Formula; System; Functional; Remark; Cross section at the 1st of 3 maxima in the O K-edge NEXAFS spectrum [Mb]; O K-edge absorption cross section at the 2nd of 3 peaks [Mb]; O K-edge absorption cross section at the 3rd of 3 peaks [Mb]
amorphous InGaZnO₄ cooled from the melt at 3 K/ps; O atom (neighbours Ga at 1.88 Å (which has 5 O), Zn at 1.96 Å (4 O), Zn at 2.02 Å (4 O), In at 2.23 Å (6 O)), defect-free, quenched sample 1, 1 eV broadening, energy scale calibrated to ZnO's measured peak; r²SCAN with a full core hole; "not checked against measurements; a learned potential made the glass"; 1.25; 0.87; 0.39